Computed values

| compound | system | method | remark | result |
|---|---|---|---|---|
| N vacancy near the interface of SiO2 on Si3N4 (model 2) | 6.3 Å deep in the a-Si3N4 layer measured from interface 2, bonded to 3 Si | HSE06 | one site in one model; a metastable level; this method missed its lab check | thermodynamic transition level ε(+2/0) relative to the valence band maximum of amorphous Si3N4 1.32 eV |
| an Al vacancy near the interface of Si3N4 on the polar faces of Al0.25Ga0.75N | 1.4 Å into the Al0.25Ga0.75N from interface 2, the N face, (000-1), of Al0.25Ga0.75N against Si3N4, at a site bonded to 4 N | HSE06 | one site in one model; includes a wider rearrangement of the stack; not converged with the cell's size; this method missed its lab check | thermodynamic transition level ε(-2/-3) relative to the valence band maximum of amorphous Si3N4 1.85 eV; trap level (-2/-3) below EC of a-Si3N4 2.59 eV |